Simulation summary

formula & space group & case & method & remark & formation energy [eV] \\
\hline
NbWS3Te & #6 & neutral sulfur vacancy (site 3 of 3), 36-site supercell, all Δμ = 0 relative to the elemental phases & HSE06+D3(BJ) & doubtful: it includes the strain energy of another functional's geometry & 3.80 \\
MgCdTe2 & #12 & neutral antisite cadmium on the tellurium sublattice (next to 2 Cd and 4 Mg), 48-site supercell, all Δμ = 0 relative to the elemental phases & PET-OMat-S (machine-learned potential) & - & 1.25 \\